Simulation summary

At the PET-OMat-S (machine-learned potential) level, Mo3Ru3Al5 (Cm) (-2.4% biaxial strain in the (001) plane) shows a strain energy Es of 13.00 meV/atom and an average in-plane normal stress (+ tensile, − compressive) of -6.015 GPa.
According to PET-MAD-S 1.6 (machine-learned potential), Cu3In2AlO6 (C2/m) (+4.5% uniaxial strain along [001]) has a volume per atom of 12.4 Å3/atom.
At the PBE0 level, Al2AsSb (R3m) (+2% biaxial strain in the (11-20) plane, other dimensions held) shows a calculated VBM–CBM gap of 1.46 eV.
At the DFT (PBE) level, Li2TaNbO6 (R-3) (+1% biaxial strain in the (0001) plane) shows a volume per atom of 11.0 Å3/atom.
At the rev-vdW-DF2 level, AlB2P3 (Cmcm) shows a cell parameter a of 3.383 angstrom, a unit-cell parameter b of 18.40 angstrom, a theoretical density of 2.227 g/cc, a mean NN distance of 1.932 angstrom, a minimum first-shell distance around Al of 2.206 angstrom and a longest center-to-vertex distance in the Al coordination polyhedron of 2.288 angstrom.
According to DFT (PBEsol), Ga3PAs2 (Imm2) (+3.38% shear strain between [010] and [100]) has a mean NN distance of 2.388 angstrom, a minimum first-shell distance around As of 2.439 angstrom and a longest center-to-vertex distance in the As coordination polyhedron of 2.450 angstrom.
At the DFT (LDA) level, Ba2ZrSnO6 (P4/mmm) (at 8 GPa) shows a bulk modulus of 207 GPa.
According to GW (G0W0 from PBE), β-SnSe (remark: doubtful) has a calculated VBM–CBM gap of 0.32 eV. When SnSe (B29, Pnma) is measured, the band gap is 0.88 eV.
According to DFT (PBE), HfNb3O8 (Immm) (at 6 GPa) has a volume per atom of 11.9 Å3/atom.
At the PET-MAD-S 1.6 (machine-learned potential) level, In4GaP5 (R3m) shows a C44 of 28.93 GPa.
At the DFT (LDA) level, Bi2InGaO6 (P-6m2) (at 6 GPa) shows a hole effective mass mh* harmonically averaged over directions of 1.253 m_0.
According to DFT (LDA), MgZn2O3 (C2/m) (-0.8% uniaxial strain along [100]) has a volume per atom of 9.4 Å3/atom.
At the DFT (LDA) level, InAg7Se4 (C2/m) shows an enthalpy of formation of 0.11 eV/atom.
At the SevenNet-l3i5 (machine-learned potential) level, Ba3TaTi2O9 (Cmmm) (remark: without LO-TO splitting) shows a highest Γ-point phonon frequency of 604 1/cm.
According to revTPSS, InAlSb2 (P-4m2) (+2% biaxial strain in the (110) plane) has an electron effective mass of 0.04 m_0.
At the vdW-DF2 level, Li4Cl3Br (Cmmm) shows a hole effective mass mh* harmonically averaged over directions of 0.982 m_0, a Hill shear modulus of 19.37 GPa and a Hill-averaged Young's modulus of 48.55 GPa.